formula	symmetry	case	method	remark	result
TaSrBa<sub>2</sub>O<sub>6</sub>(0 1 0) surface	C2/m, no. 12	d<sub>slab</sub> = 12.1 Å	HSE06 hybrid DFT	doubtful: it includes the strain energy of another functional's geometry	surface energy 0.84 J/m²
Zn<sub>4</sub>STe<sub>3</sub>	Amm2, no. 38	point defect Sb<sub>Te</sub> (site 1 of 2), 1 out of 12	r2SCAN meta-GGA	-	substitutional energy 1.61 eV
Bi<sub>2</sub>AgPt	P-3m1, no. 164	point defect Sb<sub>Bi</sub>, 1 out of 18	r2SCAN+SOC	-	electronic DOS in a window of about ±0.4 eV centered on the Fermi energy 0.379 states/eV per atom
Ir<sub>2</sub>Ta(0 1 0) surface	Cmmm, no. 65	d<sub>slab</sub> = 18.0 Å	BLYP	-	electronic DOS in a window of about ±0.2 eV centered on the Fermi energy 0.586 states/eV per atom